SiO2(101) (α-cristobalite, single SiOH: 4.9 nm⁻²), adsorbed product of the step O-MoCl4* + iPrOH → O-MoCl3(OiPr)* + HCl (earlier: MoCl5 binds at O-H and loses Cl as HCl), adsorption density 0.61 nm⁻² by r²SCAN on r²SCAN+rVV10 geometries (remark: the product may have lower forms) → adsorbate-induced vacuum level shift relative to the adsorbate-free surface -0.10 eV